Simulation summary

Q: What does r2SCAN+SOC give for a (1 0 0) slab of V2Mo13 [P-1, triclinic] (t_film = 10.2 Å)?
A: The DOS near E_F (about ±0.2 eV) is 0.681 states/eV per atom.

Q: What does BEEF-vdW give for the (001) surface of Zr2Pd2Au [Cmcm] (7.3 Å film)?
A: The DOS near E_F (about ±0.2 eV) is 0.823 states/eV per atom.

Task: estimate the N12 result for the (010) surface of HfNbNiSi2 [C2/m] (3.8 Å film).
Answer: DOS near E_F (about ±0.2 eV) 0.668 states/eV per atom

Q: What does r2SCAN+SOC give for a (0 0 1) slab of Nb6Mo5Cu [Immm, orthorhombic] (t_film = 13.5 Å)?
A: The DOS near E_F (about ±0.2 eV) is 0.831 states/eV per atom.

Task: estimate the DFT-HSE06 result for a (0 1 0) slab of TaCo2B4 [Immm, orthorhombic] (t_film = 7.8 Å).
Answer: DOS near E_F (about ±0.2 eV) 0.243 states/eV per atom

Q: What does optPBE-vdW give for a (1 1 0) slab of Ti2MoFe [P4/mmm, tetragonal] (t_film = 4.3 Å)?
A: The DOS near E_F (about ±0.2 eV) is 1.156 states/eV per atom.

Task: estimate the DFT-HSE06 result for a (1 0 0) slab of La4CoTe2 [I4/mmm, tetragonal] (t_film = 9.7 Å).
Answer: DOS near E_F (about ±0.2 eV) 0.727 states/eV per atom

Task: estimate the HSE12s result for a (10-10) slab of Ni2H [P-3m1, trigonal] (t_film = 10.9 Å).
Answer: DOS near E_F (about ±0.2 eV) 0.092 states/eV per atom, degree of spin polarisation around E_F 13.13 % and maximum site-projected spin moment 0.974 Bohr magnetons

Task: estimate the vdW-DF3-opt1 result for the (11-20) surface of SrAu3 [R-3m] (9.3 Å film).
Answer: DOS near E_F (about ±0.2 eV) 0.285 states/eV per atom

Q: What does HSE12s give for a (0 0 1) slab of ZrGa2Al3 [C2/c, monoclinic] (t_film = 15.6 Å)?
A: The DOS near E_F (about ±0.2 eV) is 0.239 states/eV per atom.

Q: What does BEEF-vdW give for Cu2Sn3 [P63/mmc, hexagonal]?
A: The DOS near E_F (about ±0.2 eV) is 0.441 states/eV per atom.

Q: What does mBEEF give for a (11-20) slab of SrIrCuZn [R3m, rhombohedral] (t_film = 6.4 Å)?
A: The DOS near E_F (about ±0.2 eV) is 0.494 states/eV per atom.

Q: What does PBEsol+SOC give for a (1 1 0) slab of V2CrCo [P4/mmm, tetragonal] (t_film = 4.1 Å)?
A: The DOS near E_F (about ±0.2 eV) is 1.349 states/eV per atom, the maximum site-projected spin moment is 1.009 Bohr magnetons and the largest single-atom μ_orb (magnitude) is 0.032 Bohr magnetons.

Task: estimate the DFT-r2SCAN result for Y2AgSe [Cmcm, orthorhombic].
Answer: DOS near E_F (about ±0.2 eV) 0.504 states/eV per atom

Q: What does BLYP give for a (0 0 1) slab of Hf2C [Fd-3m, cubic] (t_film = 13.8 Å)?
A: The DOS near E_F (about ±0.2 eV) is 0.449 states/eV per atom.

Q: What does DFT (LDA) give for a nanosheet of Hf2PSe2 [R-3m, rhombohedral] (1-layer)?
A: The DOS near E_F (about ±0.2 eV) is 0.303 states/eV per atom.

Q: What does DFT-PBEsol give for a (001) surface slab of FeCoNi (roughly 11 angstroms thick, using the ordered phase's crystallographic axes, outermost iron atoms replaced by manganese)?
A: The DOS near E_F (about ±0.2 eV) is 0.991 states/eV per atom and the maximum site-projected spin moment is 3.660 Bohr magnetons.

Q: What does DFT-PBEsol give for a (1 0 1) slab of La2Cu2Ga [P4/mbm, tetragonal] (t_film = 3.5 Å)?
A: The DOS near E_F (about ±0.2 eV) is 0.983 states/eV per atom.

Q: What does DFT (LDA) give for In6GaBi2 [C2/m]?
A: The DOS near E_F (about ±0.2 eV) is 0.426 states/eV per atom.

Task: estimate the DFT-PBEsol result for a (0 1 0) slab of Zr2NiSi2 [C2/m, monoclinic] (t_film = 7.7 Å).
Answer: DOS near E_F (about ±0.2 eV) 0.750 states/eV per atom

Task: estimate the DFT-PBEsol result for a (0 0 1) slab of Y2Al3Si2 [C2/m, monoclinic] (t_film = 19.3 Å).
Answer: DOS near E_F (about ±0.2 eV) 0.424 states/eV per atom

Q: What does DFT-PBEsol give for MgCe2Cu2 [P4/mbm]?
A: The DOS near E_F (about ±0.2 eV) is 2.282 states/eV per atom, the degree of spin polarisation around E_F is 22.72 % and the maximum site-projected spin moment is 0.264 Bohr magnetons.

Task: estimate the DFT-HSE06 result for Zr6SnBi2 [P-62m, hexagonal].
Answer: DOS near E_F (about ±0.2 eV) 0.263 states/eV per atom

Task: estimate the DFT-HSE06 result for Sc3RhAl3Sn2 [P-62m, hexagonal] (remark: doubtful).
Answer: DOS near E_F (about ±0.2 eV) 0.228 states/eV per atom

Task: estimate the DFT-PBEsol result for a (10-10) slab of Mg6PtGa2 [P-62m, hexagonal] (t_film = 20.1 Å).
Answer: DOS near E_F (about ±0.2 eV) 0.412 states/eV per atom

Task: estimate the DFT-PBEsol result for a (1 0 0) slab of Mg2LaInSi [I4mm, tetragonal] (t_film = 8.8 Å).
Answer: DOS near E_F (about ±0.2 eV) 0.747 states/eV per atom

Q: What does HISS give for the (100) surface of Mn4GaAl [Cmmm] (3.9 Å film)?
A: The DOS near E_F (about ±0.2 eV) is 0.479 states/eV per atom, the degree of spin polarisation around E_F is -8.06 % and the maximum site-projected spin moment is 4.014 Bohr magnetons.

Q: What does vdW-DF2 give for a (1 1 0) slab of Zr4TiN5 [I4/m, tetragonal] (t_film = 20.1 Å)?
A: The DOS near E_F (about ±0.2 eV) is 0.465 states/eV per atom.

Q: What does DFT-r2SCAN give for the (11-20) surface of FeCo3Pd2 [P3m1] (3.9 Å film)?
A: The DOS near E_F (about ±0.2 eV) is 0.712 states/eV per atom and the maximum site-projected spin moment is 3.292 Bohr magnetons.

Q: What does DFT-PBEsol give for Sc6ZnBi2 [P-62m]?
A: The DOS near E_F (about ±0.2 eV) is 1.547 states/eV per atom, the G_H is 43.73 GPa, the VRH Young's modulus is 109.1 GPa, the C11 is 135.2 GPa, the C12 is 48.97 GPa and the C13 is 46.39 GPa.

Task: estimate the DFT-HSE06 result for a (11-20) slab of Hf4GaAsN2 [P-6m2, hexagonal] (t_film = 4.9 Å).
Answer: DOS near E_F (about ±0.2 eV) 0.354 states/eV per atom

Task: estimate the r2SCAN+SOC result for a (1 1 0) slab of La4RuAu [C2/c, monoclinic] (t_film = 13.9 Å).
Answer: DOS near E_F (about ±0.2 eV) 0.978 states/eV per atom